compound  symmetry  case  functional  remark  result  measured
Ba2ScAuSe6  Fm-3m, cubic  -  DFT (PBEsol)  -  electronic density of states near the Fermi level (within about 0.2 eV) 0.609 states/eV per atom  -
VW2  I4/mmm, tetragonal  -  OFR2  -  electronic density of states near the Fermi level (within about 0.2 eV) 0.447 states/eV per atom; mean carrier speed at the Fermi energy 6.843 10⁵ m/s  -
Pr2Fe2O3Se2  I4/mmm, tetragonal  +1.5% (001) biaxial strain  r2SCAN meta-GGA  -  electronic density of states near the Fermi level (within about 0.2 eV) 0.399 states/eV per atom; DOS spin polarization near EF -16.17 %; maximum atom-resolved spin moment 3.530 μ_B; strain energy Es 4.328 meV/atom; mean in-plane stress σ∥ (positive = tensile) 2.826 GPa  -
Pd5SnPb  P4/mmm, tetragonal  -  SCAN  -  electronic density of states near the Fermi level (within about 0.2 eV) 0.236 states/eV per atom  -
Ti3Nb3Ge4  Amm2  +2% biaxial strain in the (001) plane  LAK  -  electronic density of states near the Fermi level (within about 0.2 eV) 0.348 states/eV per atom  -
A15 Nb3Au  -  -  DFT (PBEsol)  -  electronic density of states near the Fermi level (within about 0.2 eV) 1.434 states/eV per atom  -
Fe5RuPd4  Cmmm, orthorhombic  -1% (100) biaxial strain  r2SCAN meta-GGA  -  electronic density of states near the Fermi level (within about 0.2 eV) 0.791 states/eV per atom; DOS spin polarization near EF -28.01 %; maximum atom-resolved spin moment 3.159 μ_B  -
Nb2TaV2Al  C2/m  +1.5% shear strain between [001] and [010]  DFT (PBEsol)  -  electronic density of states near the Fermi level (within about 0.2 eV) 0.939 states/eV per atom; strain energy Es 0.804 meV/atom; shear stress component 1.092 GPa  -
ScRuCuSn  F-43m  on the lattice of ScCoCuSn  HSE06 hybrid DFT  -  electronic density of states near the Fermi level (within about 0.2 eV) 0.485 states/eV per atom; mean carrier speed at the Fermi energy 5.963 10⁵ m/s  -
In2Al2NSb3  Pmm2, orthorhombic  -  MS1  -  electronic density of states near the Fermi level (within about 0.2 eV) 0.119 states/eV per atom  -
Y5LiIn4  P4/mmm, tetragonal  pressurized to 4 GPa  DFT (PBEsol)  -  electronic density of states near the Fermi level (within about 0.2 eV) 0.645 states/eV per atom  -
W8Re  I4/mmm, tetragonal  -  SCAN+rVV10  -  electronic density of states near the Fermi level (within about 0.2 eV) 0.556 states/eV per atom  -
Sr2Mo2CP2  C2/m  +1% biaxial strain in the (100) plane  r2SCAN meta-GGA  -  electronic density of states near the Fermi level (within about 0.2 eV) 0.658 states/eV per atom; strain energy Es 1.339 meV/atom; mean in-plane stress σ∥ (positive = tensile) 1.138 GPa  -
Nb5Mn4Ru  P4/mmm, tetragonal  (001) biaxial strain, ε∥ = +3%, ε⊥ = 0  r2SCAN meta-GGA  doubtful: the average over energy may be far from the value at the Fermi level itself, and can even change the other way  electronic density of states near the Fermi level (within about 0.2 eV) 0.431 states/eV per atom  -
TaTiSe4  P-3m1, trigonal  -  DFT-LDA  -  electronic density of states near the Fermi level (within about 0.2 eV) 0.484 states/eV per atom  -
Hf3Pb  Cmcm, orthorhombic  at the lattice parameters of Hf3Sn  DFT (PBEsol)  -  electronic density of states near the Fermi level (within about 0.2 eV) 0.747 states/eV per atom  -
wolfram (W)  Pm-3n, cubic  -1.5% uniaxial strain parallel to [110]  LAK  doubtful  electronic density of states near the Fermi level (within about 0.2 eV) 0.289 states/eV per atom  -
YFe2GeP  I4mm, tetragonal  -2.4% uniaxial strain parallel to [110]  DFT-LDA  -  electronic density of states near the Fermi level (within about 0.2 eV) 0.626 states/eV per atom  -
Zr4HfSiN2  P-6m2, hexagonal  -  vdW-DF3-opt2  -  electronic density of states near the Fermi level (within about 0.2 eV) 0.584 states/eV per atom  -
Zr2GaB  R-3m, rhombohedral  -  TASK  -  electronic density of states near the Fermi level (within about 0.2 eV) 0.380 states/eV per atom; mean carrier speed at the Fermi energy 5.625 10⁵ m/s  -
Zr2ScCo3  Immm  on the lattice of Zr2ScRh3  r2SCAN meta-GGA  -  electronic density of states near the Fermi level (within about 0.2 eV) 0.848 states/eV per atom  -
CaAuBi  P6_3mc, hexagonal  +1.5% (0001) biaxial strain  optB86b-vdW  -  electronic density of states near the Fermi level (within about 0.2 eV) 0.161 states/eV per atom; strain energy Es 4.801 meV/atom; mean in-plane stress σ∥ (positive = tensile) 1.929 GPa  -
Cu3SbS4  P-43m, cubic  -1% (110) biaxial strain  r2SCAN meta-GGA  -  electronic density of states near the Fermi level (within about 0.2 eV) 0.125 states/eV per atom; strain energy Es -1.899 meV/atom; mean in-plane stress σ∥ (positive = tensile) -0.266 GPa  -
full-Heusler MnCo2Sn  -  -  OFR2  -  electronic density of states near the Fermi level (within about 0.2 eV) 0.337 states/eV per atom; mean carrier speed at the Fermi energy 5.322 10⁵ m/s; DOS spin polarization near EF 75.49 %; maximum atom-resolved spin moment 3.223 μ_B  ordered moment 4 μB (L2_1, for Mn)